Formula  Space group  Case  Method  Result
ReTe2  Pa-3  (001) facet, 9.8 Å thick layer  DFT-PBEsol  avg. NN distance rNN 2.626 Å; separation of the film's two opposite outermost atomic planes 8.106 Å; minimum interatomic distance 2.566 Å
C14 HfAl2  P6_3/mmc  (10-10) facet, 13.5 Å thick layer  DFT-PBEsol  avg. NN distance rNN 2.716 Å; separation of the film's two opposite outermost atomic planes 12.55 Å; minimum interatomic distance 2.460 Å
GeSnO4  Cmmm  (010) facet, 13.3 Å thick layer  DFT-PBE  avg. NN distance rNN 1.956 Å; separation of the film's two opposite outermost atomic planes 12.60 Å; minimum interatomic distance 1.870 Å
anti-ThCr2Si2-type Gd2BiO2  -  (101) facet, 11.2 Å thick layer  DFT-PBEsol  avg. NN distance rNN 2.414 Å; separation of the film's two opposite outermost atomic planes 9.838 Å; minimum interatomic distance 2.121 Å
1T-SnSe2  P-3m1  nanosheet, 1 layer thick  PBE+D3(BJ)  avg. NN distance rNN 2.724 Å; height difference Δz between the highest and lowest atoms 3.199 Å; lattice parameter along the a axis 3.819 Å
WGeSi  I4mm  (110) facet, 4.6 Å thick layer  DFT-PBEsol  avg. NN distance rNN 2.530 Å; separation of the film's two opposite outermost atomic planes 2.925 Å; minimum interatomic distance 2.480 Å
Si2CGe  R3m  (11-20) facet, 6.7 Å thick layer  DFT-PBEsol  avg. NN distance rNN 2.006 Å; separation of the film's two opposite outermost atomic planes 6.711 Å; minimum interatomic distance 1.832 Å
MgZnO2  R3m  (11-20) facet, 8.1 Å thick layer  DFT (r2SCAN)  avg. NN distance rNN 1.916 Å; separation of the film's two opposite outermost atomic planes 6.449 Å; minimum interatomic distance 1.850 Å
NiFe  R-3m  (10-10) facet, 5.1 Å thick layer  DFT-PBE  avg. NN distance rNN 2.449 Å; separation of the film's two opposite outermost atomic planes 4.201 Å; minimum interatomic distance 2.430 Å
corundum-type Ti2O3  -  (0001) facet, 9.3 Å thick layer  DFT-PBEsol  avg. NN distance rNN 1.930 Å; separation of the film's two opposite outermost atomic planes 7.926 Å; minimum interatomic distance 1.824 Å
TiP  P6_3/mmc  (11-20) facet, 3.5 Å thick layer  DFT-PBEsol  avg. NN distance rNN 2.374 Å; separation of the film's two opposite outermost atomic planes 2.287 Å; minimum interatomic distance 2.373 Å
ZrVWC2  R3m  (11-20) facet, 4.6 Å thick layer  DFT-PBEsol  avg. NN distance rNN 2.032 Å; separation of the film's two opposite outermost atomic planes 3.221 Å; minimum interatomic distance 1.936 Å
SrNi2Ge2  I4/mmm  (100) surface, 4.1 Å film  DFT-PBEsol  avg. NN distance rNN 2.430 Å; separation of the film's two opposite outermost atomic planes 2.384 Å; minimum interatomic distance 2.320 Å
RuCoNiAl  F-43m  (110) facet, 4.1 Å thick layer  DFT-PBEsol  avg. NN distance rNN 2.435 Å; separation of the film's two opposite outermost atomic planes 2.541 Å; minimum interatomic distance 2.403 Å
HfZrSi2  P2_1/m  (010) facet, 7.6 Å thick layer  DFT-PBE  avg. NN distance rNN 2.554 Å; separation of the film's two opposite outermost atomic planes 5.832 Å; minimum interatomic distance 2.417 Å
VCoSi  Pnma  (010) facet, 7.1 Å thick layer  DFT-PBE  avg. NN distance rNN 2.302 Å; separation of the film's two opposite outermost atomic planes 5.772 Å; minimum interatomic distance 2.218 Å
TaSiC2  P6_3mc  (10-10) facet, 11.1 Å thick layer  DFT-PBEsol  avg. NN distance rNN 1.922 Å; separation of the film's two opposite outermost atomic planes 10.12 Å; minimum interatomic distance 1.824 Å
Ni3In2Bi2  C2/m  (001) facet, 15.6 Å thick layer  DFT-PBE  avg. NN distance rNN 2.640 Å; separation of the film's two opposite outermost atomic planes 14.06 Å; minimum interatomic distance 2.492 Å
Sb4SSe2Te3  Cm  sheet, 2 layers  r2SCAN+D3(BJ)  avg. NN distance rNN 2.880 Å; height difference Δz between the highest and lowest atoms 17.03 Å; average layer-to-layer distance 10.01 Å
FePt2Ni  Pmmm  (110) facet, 6.5 Å thick layer  DFT-PBEsol  avg. NN distance rNN 2.578 Å; separation of the film's two opposite outermost atomic planes 4.257 Å; minimum interatomic distance 2.561 Å
CoCuAl  -  (100) thin film, thickness ~7 Å, Ti replacing the outermost Al atoms  DFT-PBE  avg. NN distance rNN 2.423 Å; height difference Δz between the highest and lowest atoms 5.912 Å; nearest-neighbor distance between a substituted site and the rest of the film 2.304 Å
Sc2Se2Te  R-3m  nanosheet, 1 layer thick  rVV10  avg. NN distance rNN 2.725 Å; height difference Δz between the highest and lowest atoms 6.551 Å; lattice parameter along the a axis 4.013 Å
In3NPAs  P3m1  (11-20) surface, 4.0 Å film  DFT-PBE  avg. NN distance rNN 2.317 Å; separation of the film's two opposite outermost atomic planes 3.147 Å; minimum interatomic distance 2.082 Å
ThSbTe  P4/nmm  (100) facet, 10.9 Å thick layer  DFT (r2SCAN)  avg. NN distance rNN 3.186 Å; separation of the film's two opposite outermost atomic planes 9.410 Å; minimum interatomic distance 3.126 Å
GeSc2Se2Te2  Imm2  (010) facet, 8.5 Å thick layer  DFT-PBEsol  avg. NN distance rNN 2.657 Å; separation of the film's two opposite outermost atomic planes 6.244 Å; minimum interatomic distance 2.580 Å
monoclinic KO3Cl  P2_1/m  (010) facet, 11.2 Å thick layer  DFT (r2SCAN)  avg. NN distance rNN 1.732 Å; separation of the film's two opposite outermost atomic planes 10.61 Å; minimum interatomic distance 1.474 Å
rock-salt SrTe  -  (110) facet, 11.9 Å thick layer  DFT-PBE  avg. NN distance rNN 3.289 Å; separation of the film's two opposite outermost atomic planes 9.616 Å; minimum interatomic distance 3.222 Å
YInB2N4  Cm  (010) facet, 7.2 Å thick layer  DFT-PBE  avg. NN distance rNN 1.660 Å; separation of the film's two opposite outermost atomic planes 6.072 Å; minimum interatomic distance 1.306 Å
hexagonal Na3Bi  P6_3/mmc  (0001) facet, 19.3 Å thick layer  DFT-PBEsol  avg. NN distance rNN 3.153 Å; separation of the film's two opposite outermost atomic planes 17.39 Å; minimum interatomic distance 3.123 Å
CsCl-type RuSi  -  (110) facet, 12.4 Å thick layer  DFT-PBEsol  avg. NN distance rNN 2.473 Å; separation of the film's two opposite outermost atomic planes 10.39 Å; minimum interatomic distance 2.417 Å
CdHgBe2S4  P3m1  (11-20) surface, 3.7 Å film  DFT-PBEsol  avg. NN distance rNN 2.170 Å; separation of the film's two opposite outermost atomic planes 2.689 Å; minimum interatomic distance 2.001 Å
ZrSnO4  I4_1/amd  (001) facet, 3.4 Å thick layer  DFT-PBE  avg. NN distance rNN 1.831 Å; separation of the film's two opposite outermost atomic planes 3.739 Å; minimum interatomic distance 1.515 Å